DFT results

Compound	Symmetry	Case	Theory	Result
Zr6FeBi2	P-62m	-	r2SCAN	net moment 0.00 μB/atom
rubidium titanium selenide RbTiSe2	C2/c, No. 15	-	r2SCAN+rVV10	density 3.82 g/cm³; energy above competing phases 33 meV/atom; cohesive energy 4.20 eV/atom
NbNi2Ir	Cmcm	-	r2SCAN	bulk modulus 261 GPa
intermetallic BaPt2In5	Immm, No. 71	-	r2SCAN	shear modulus 34 GPa; Young's modulus 87 GPa
Li2In2SiS6	Cc	-	r2SCAN+rVV10	energy of formation -1.04 eV/atom
Cu2GeO3	Cc	As on Ge's site	r2SCAN, against HSE06's band edges	defect's acceptor level, above the valence-band top 0.56 eV; defect's deepest level, from the nearer band edge 0.56 eV
intermetallic GdNiAl2(1 0 0) surface	Cmcm, No. 63	slab: large	r2SCAN	adsorption energy of F by r2SCAN -2.686 eV
intermetallic IrAl3(0001) surface	P63/mmc, No. 194	-	r2SCAN	work function 3.71 eV
copper molybdenum selenide Cu2MoSe4	I-42m, No. 121	-	r2SCAN+D4	density 5.46 g/cm³; energy above competing phases 31 meV/atom
sodium iron nitride NaFeN	P63mc, No. 186	-	r2SCAN	density 3.61 g/cm³; energy above competing phases 70 meV/atom; cohesive energy 3.66 eV/atom
Ge3 Se1 Te2	P3m1, No. 156	-	r2SCAN+rVV10	net moment 0.00 μB/atom
Ga2Ti7O6	C2/m	neutral O vacancy, O-rich	r2SCAN	defect formation energy 5.68 eV